Computed values

Crystal; Space group; Method; Calculated bandgap [eV]
Fr2ZrBr6; Fm-3m; hybrid DFT (HSE06); 3.90